Simulation summary

According to transition-state theory on r²SCAN+rVV10, the reaction C6H11O* + H2O → C6H12O + OH* at a full inhibitor layer of 3-hexyne (bound by hexyne + H* → C6H11*; 3.0 per nm²) on hydroxylated (-111) surface of monoclinic ZrO2, with 4.5 bridging OH groups per nm² (1.33 nm² cell, gas at 10 Pa) (remark: this method missed its lab check on layers' densities and losses) has an EA (Arrhenius) for volatile product desorption at 250 °C of 0.87 eV, a log10 of the pre-exponential of the product desorption step in s⁻¹ at 250 °C of 18.4 and a log10 of the rate coefficient for desorption of the gaseous product in s⁻¹ at 250 °C of 10.0. According to transition-state theory on r²SCAN+rVV10, the reaction Ru(tmm)(CO)3 → Ru(tmm)(CO)2* + CO (Ru(tmm)(CO)3 = tricarbonyl(trimethylenemethane)ruthenium) at a full inhibitor layer of acetic acid (bound by AcOH + OH* → C2H3O2* + H2O; 3.4 per nm²) on amorphous WO3 with 4.1 OH per nm² (a model of tungsten's native oxide) (1.46 nm² cell, gas at 10 Pa) (remark: not checked against measurements; one patch of a glass that a learned potential made; with estimated vibrations) has an EA (Arrhenius) for volatile product desorption at 250 °C of 0.33 eV, a log10 of the pre-exponential of the product desorption step in s⁻¹ at 250 °C of 14.1 and a log10 of the rate coefficient for desorption of the gaseous product in s⁻¹ at 250 °C of 10.9. According to transition-state theory on optB88-vdW//r²SCAN+rVV10, the reaction O-H* + InMe3 → O-InMe2* + CH4 (InMe3 = trimethylindium) on OH-terminated amorphous SiO2 (4.1 OH nm⁻²) (1.45 nm² cell, gas at 10 Pa) (remark: not checked against measurements; one patch of a glass that a learned potential made; the slab has a lower form) has an EA (Arrhenius) for volatile product desorption at 250 °C of 0.10 eV and a log10 of the rate coefficient for desorption of the gaseous product in s⁻¹ at 250 °C of 12.2. At the transition-state theory on rev-vdW-DF2//r²SCAN+rVV10 level, the reaction F* + aniline → NHPh* + HF on TiN(111) fully covered by F atoms sitting where the next N layer would be (0.93 nm² cell, gas at 10 Pa) (remark: not checked against measurements) shows an EA (Arrhenius) for volatile product desorption at 250 °C of 0.13 eV and a log10 of the rate coefficient for desorption of the gaseous product in s⁻¹ at 250 °C of 13.0. At the transition-state theory on r²SCAN+rVV10 level, the reaction O-H* + HfCl4 → O-HfCl3* + HCl at a full inhibitor layer of hexanethiol (bound by HexSH + OH* → C6H13S* + H2O; 4.2 per nm²), less one molecule per cell, on amorphous HfO2 with 6.7 OH per nm² (1.19 nm² cell, gas at 10 Pa) (remark: not checked against measurements; one patch of a glass that a learned potential made; the separated products may be too high; with estimated vibrations) shows an EA (Arrhenius) for volatile product desorption at 250 °C of 0.23 eV, a log10 of the pre-exponential of the product desorption step in s⁻¹ at 250 °C of 14.2 and a log10 of the rate coefficient for desorption of the gaseous product in s⁻¹ at 250 °C of 12.1. According to transition-state theory on optB88-vdW//r²SCAN+rVV10, the reaction N-H* + SiH3(NSi2H6) → N-SiH2(NSi2H6)* + H2 on amorphous Si3N4, surface groups: 4.3 NH2/nm² + 4.3 NH/nm² (1.16 nm² cell, gas at 10 Pa) (remark: not checked against measurements; its edge-sharing tetrahedra may be unusually reactive; one patch of a glass that a learned potential made; the slab has a lower form; with estimated vibrations) has an EA (Arrhenius) for volatile product desorption at 250 °C of 0.02 eV and a log10 of the rate coefficient for desorption of the gaseous product in s⁻¹ at 250 °C of 12.4. According to transition-state theory on rev-vdW-DF2//r²SCAN+rVV10, the reaction O-H* + TiCl4 → O-TiCl3* + HCl on Cu2O(100) with 5.6 bridging OH per nm² (a model of copper's native oxide) (1.43 nm² cell, gas at 10 Pa) (remark: not checked against measurements; other bonds change too; with estimated vibrations) has an EA (Arrhenius) for volatile product desorption at 250 °C of 0.46 eV and a log10 of the rate coefficient for desorption of the gaseous product in s⁻¹ at 250 °C of 11.1. According to transition-state theory on r²SCAN+rVV10, the reaction O-H* + Mo(NMe2)4 → O-Mo(NMe2)3* + HNMe2 (with further changes of bonds; Mo(NMe2)4 = tetrakis(dimethylamido)molybdenum) on OH-terminated amorphous Ta2O5 (4.7 OH nm⁻²) (1.27 nm² cell, gas at 10 Pa) (remark: not checked against measurements; one patch of a glass that a learned potential made; other bonds change too; the path was followed in a higher electronic state; the slab has a lower form; with estimated vibrations) has an EA (Arrhenius) for volatile product desorption at 250 °C of 0.77 eV, a log10 of the pre-exponential of the product desorption step in s⁻¹ at 250 °C of 13.9 and a log10 of the rate coefficient for desorption of the gaseous product in s⁻¹ at 250 °C of 6.5. At the transition-state theory on r²SCAN+rVV10 level, the reaction [C2H3O2]* + Mo(C6H6)2 → [C2H3O2]Mo(C6H6)* + C6H6 at a full inhibitor layer of acetic acid (bound by AcOH → C2H3O2* + ½ H2; 7.4 per nm²) on clean W(110) (1.48 nm² cell, gas at 10 Pa) (remark: not checked against measurements; with estimated vibrations) shows an EA (Arrhenius) for volatile product desorption at 250 °C of 0.62 eV, a log10 of the pre-exponential of the product desorption step in s⁻¹ at 250 °C of 16.6 and a log10 of the rate coefficient for desorption of the gaseous product in s⁻¹ at 250 °C of 10.7. At the transition-state theory on HSE06-D3(BJ)//r²SCAN+rVV10 level, the reaction O-H* + Mo(NtBu)2(NMe2)2 → O-Mo(NtBu)2(NMe2)* + HNMe2 (Mo(NtBu)2(NMe2)2 = bis(tert-butylimido)bis(dimethylamido)molybdenum) on amorphous TiO2 with 4.1 OH per nm² (1.46 nm² cell, gas at 10 Pa) (remark: not checked against measurements; one patch of a glass that a learned potential made; with estimated vibrations) shows an EA (Arrhenius) for volatile product desorption at 250 °C of 1.60 eV and a log10 of the rate coefficient for desorption of the gaseous product in s⁻¹ at 250 °C of 1.6. At the transition-state theory on HSE06-D3(BJ)//r²SCAN+rVV10 level, the reaction OH* + BuPO3H2 → O2P(OH)Bu* + H2O (BuPO3H2 = butylphosphonic acid) on Mo native oxide, modeled as a-MoO3 with 4.1 OH/nm² (1.46 nm² cell, gas at 10 Pa) (remark: not checked against measurements; one patch of a glass that a learned potential made; the path is probably at a poor site) shows an EA (Arrhenius) for volatile product desorption at 250 °C of 0.96 eV and a log10 of the rate coefficient for desorption of the gaseous product in s⁻¹ at 250 °C of 7.9. According to transition-state theory on optB88-vdW//r²SCAN+rVV10, the reaction O-H* + Hf(MeCp)2Me2 → O-Hf(MeCp)2Me* + CH4 (Hf(MeCp)2Me2 = dimethylbis(methylcyclopentadienyl)hafnium) on OH-terminated amorphous Al2O3 (7.2 OH nm⁻²) (2.22 nm² cell, gas at 10 Pa) (remark: not checked against measurements; one patch of a glass that a learned potential made; the slab has a lower form) has an EA (Arrhenius) for volatile product desorption at 250 °C of 0.18 eV and a log10 of the rate coefficient for desorption of the gaseous product in s⁻¹ at 250 °C of 11.9. According to transition-state theory on HSE06-D3(BJ)//r²SCAN+rVV10, the reaction O-H* + BCl3 → O-BCl2* + HCl on amorphous Si2N2O with 1.7 NH2, 3.4 OH and 3.4 NH per nm² (1.18 nm² cell, gas at 10 Pa) (remark: not checked against measurements; its edge-sharing tetrahedra may be unusually reactive; one patch of a glass that a learned potential made; the adsorbed by-product has given its proton to another atom; the slab has a lower form) has an EA (Arrhenius) for volatile product desorption at 250 °C of 0.58 eV and a log10 of the rate coefficient for desorption of the gaseous product in s⁻¹ at 250 °C of 10.4. At the transition-state theory on optB88-vdW//r²SCAN+rVV10 level, the reaction O-H* + Hf(NMe2)4 → O-Hf(NMe2)3* + HNMe2 (Hf(NMe2)4 = tetrakis(dimethylamido)hafnium) on amorphous InGaZnO4 with 6.9 OH per nm² (1.16 nm² cell, gas at 10 Pa) (remark: not checked against measurements; a lower, reacted state exists; one patch of a glass that a learned potential made; the slab has a lower form) shows an EA (Arrhenius) for volatile product desorption at 250 °C of 0.84 eV and a log10 of the rate coefficient for desorption of the gaseous product in s⁻¹ at 250 °C of 10.6. At the transition-state theory on optB88-vdW//r²SCAN+rVV10 level, the reaction [C2H5O]* + Hf(OtBu)4 → OtBu* + [C2H5O]Hf(OtBu)3 (Hf(OtBu)4 = tetrakis(tert-butoxo)hafnium) at a full inhibitor layer of ethanol (bound by EtOH → C2H5O* + ½ H2; 4.7 per nm²), less one molecule per cell, on clean Cu(111) (1.48 nm² cell, gas at 10 Pa) (remark: not checked against measurements; with estimated vibrations) shows an EA (Arrhenius) for volatile product desorption at 250 °C of 1.36 eV and a log10 of the rate coefficient for desorption of the gaseous product in s⁻¹ at 250 °C of 5.9. At the transition-state theory on HSE06-D3(BJ)//r²SCAN+rVV10 level, the reaction O-H* + HfCl4 → O-HfCl3* + HCl on Co native oxide surface model: wurtzite CoO(0001), 5.7 OH/nm², all bridging (1.40 nm² cell, gas at 10 Pa) (remark: not checked against measurements; other bonds change too; with estimated vibrations) shows an EA (Arrhenius) for volatile product desorption at 250 °C of 0.33 eV and a log10 of the rate coefficient for desorption of the gaseous product in s⁻¹ at 250 °C of 12.7. According to transition-state theory on optB88-vdW//r²SCAN+rVV10, the reaction CHO2* → H* + CO2 at a full inhibitor layer of HCOOH (bound by HCOOH → CHO2* + ½ H2; 7.2 per nm²) on bare Mo(110) (1.54 nm² cell) (remark: r2SCAN+rVV10 missed its lab check on layers' densities and losses) has an EA (Arrhenius) for volatile product desorption at 250 °C of 1.01 eV and a log10 of the rate coefficient for desorption of the gaseous product in s⁻¹ at 250 °C of 7.3.